DFT results

| crystal | space group | functional | result |
|---|---|---|---|
| monoclinic sodium yttrium chloride | P2$_{1}$/c | derived from HSE06, and from the study of self-trapping (r2SCAN+rVV10, with the carrier's self-interaction removed) | theoretical energy gap minus the level depth of the self-trapped hole polaron 3.70 eV |
| Li4Hf3S8 | R-3m | r2SCAN+rVV10 | splitting between the lowest and next conduction bands at the conduction band minimum 0.00 eV; smallest separation ΔE$_{min}$ to the next band for near-edge hole states 0.00 eV; effective hole mass m$_{h}$* along the direction of smallest mass 0.56 m_e; highest hole effective mass in any crystal direction 6.31 m_e; depth of the highest opposite-spin valence state below the valence band maximum 0.00 eV; splitting between the top two valence bands at the VBM 0.00 eV |